Calculated properties

Within rev-vdW-DF2, AlHCl₂* → AlHCl* + Cl* on Rh(111) is found to have an Al-Cl separation at the saddle point for the dissociating bond of 2.39 Å, an imaginary frequency of the transition state (magnitude, rigid slab) of 51 cm⁻¹, a total net Bader charge of the adsorbed species in the TS geometry of 0.52 e and a ZPE correction to the forward barrier of -0.01 eV.

Within rev-vdW-DF2, the bond-breaking step that turns adsorbed AlClF₂ into adsorbed AlF₂ plus chlorine adatom on Al/Co-terminated CoAl(110) is found to have an Al-Cl separation at the saddle point for the dissociating bond of 2.62 Å, an imaginary frequency of the transition state (magnitude, rigid slab) of 91 cm⁻¹, a total net Bader charge of the adsorbed species in the TS geometry of -0.34 e and a ZPE correction to the forward barrier of -0.02 eV.

AlH(CH₃)Cl* → AlH(CH₃)* + Cl* on the Al-terminated RuAl(100) surface was studied in rev-vdW-DF2, where its Al-Cl separation at the saddle point for the dissociating bond equals 3.52 Å, its imaginary frequency of the transition state (magnitude, rigid slab) equals 28 cm⁻¹, its total net Bader charge of the adsorbed species in the TS geometry equals -0.53 e and its ZPE correction to the forward barrier equals -0.02 eV.

Within rev-vdW-DF2, the reaction Al(iPr-amd)Cl2* → Al(iPr-amd)Cl* + Cl* on Al/Ni-terminated NiAl(110) (iPr-amd: N,N'-diisopropylacetamidinate) is found to have an Al-Cl separation at the saddle point for the dissociating bond of 3.10 Å, an imaginary frequency of the transition state (magnitude, rigid slab) of 31 cm⁻¹, a total net Bader charge of the adsorbed species in the TS geometry of -0.40 e and a ZPE correction to the forward barrier of -0.03 eV.

the bond-breaking step that turns adsorbed AlH₂Cl into adsorbed AlH₂ plus chlorine adatom on Al/Rh-terminated RhAl(110) was studied in rev-vdW-DF2, where its Al-Cl separation at the saddle point for the dissociating bond equals 2.83 Å, its imaginary frequency of the transition state (magnitude, rigid slab) equals 69 cm⁻¹, its total net Bader charge of the adsorbed species in the TS geometry equals 0.19 e and its ZPE correction to the forward barrier equals 0.01 eV.

Within rev-vdW-DF2, Al(Me-amd)Cl₂* → Al(Me-amd)Cl* + Cl* on the Al/Ir-terminated IrAl(110) surface (Me-amd: N,N'-dimethylacetamidinate) is found to have an Al-Cl separation at the saddle point for the dissociating bond of 3.14 Å, an imaginary frequency of the transition state (magnitude, rigid slab) of 59 cm⁻¹, a total net Bader charge of the adsorbed species in the TS geometry of -0.09 e and a ZPE correction to the forward barrier of -0.04 eV.

the reaction AlCpCl2* → AlCpCl* + Cl* on Al-terminated γ-TiAl(110) was studied in rev-vdW-DF2, where its Al-Cl separation at the saddle point for the dissociating bond equals 3.33 Å, its imaginary frequency of the transition state (magnitude, rigid slab) equals 45 cm⁻¹, its total net Bader charge of the adsorbed species in the TS geometry equals -1.56 e and its ZPE correction to the forward barrier equals -0.01 eV.

the reaction AlHCl* → AlH* + Cl* on Al-terminated θ-CuAl2(001) was studied in rev-vdW-DF2, where its Al-Cl separation at the saddle point for the dissociating bond equals 3.86 Å, its imaginary frequency of the transition state (magnitude, rigid slab) equals 63 cm⁻¹, its total net Bader charge of the adsorbed species in the TS geometry equals -1.06 e and its ZPE correction to the forward barrier equals -0.04 eV.

the reaction AlCpCl* → Al(Cp)* + Cl* on Al-terminated Al3Ta(110) was studied in rev-vdW-DF2, where its Al-Cl separation at the saddle point for the dissociating bond equals 3.27 Å, its imaginary frequency of the transition state (magnitude, rigid slab) equals 52 cm⁻¹, its total net Bader charge of the adsorbed species in the TS geometry equals -0.90 e and its ZPE correction to the forward barrier equals -0.01 eV.

Within rev-vdW-DF2, the reaction AlCl3* → AlCl2* + Cl* on W(110) (remark: it probably has a faster way to split) is found to have an Al-Cl separation at the saddle point for the dissociating bond of 2.57 Å, an imaginary frequency of the transition state (magnitude, rigid slab) of 21 cm⁻¹, a total net Bader charge of the adsorbed species in the TS geometry of -0.50 e and a ZPE correction to the forward barrier of -0.02 eV.

the reaction Al(N(CH3)2)Cl* → Al(N(CH3)2)* + Cl* on Al-terminated Al3Ti(110) was studied in rev-vdW-DF2, where its Al-Cl separation at the saddle point for the dissociating bond equals 3.50 Å, its imaginary frequency of the transition state (magnitude, rigid slab) equals 64 cm⁻¹, its total net Bader charge of the adsorbed species in the TS geometry equals -1.29 e and its ZPE correction to the forward barrier equals -0.02 eV.

Al(CH₃)Cl₂* → Al(CH₃)Cl* + Cl* on Cu(111) was studied in rev-vdW-DF2, where its Al-Cl separation at the saddle point for the dissociating bond equals 3.52 Å, its imaginary frequency of the transition state (magnitude, rigid slab) equals 55 cm⁻¹, its total net Bader charge of the adsorbed species in the TS geometry equals -0.07 e and its ZPE correction to the forward barrier equals -0.02 eV.